DFT results

Substitutional Si on the Al site (site 2 of 3) in Ag3 Al4 Au1 Sr2 [C222, orthorhombic] (substitution level 1/12) was studied in r2SCAN, where its energy of substitution equals 0.32 eV.